Computed values

When TiAl2 (Cmmm) is calculated with BLYP, the electronic DOS in a window of about ±0.4 eV centered on the Fermi energy is 0.487 states/eV per atom.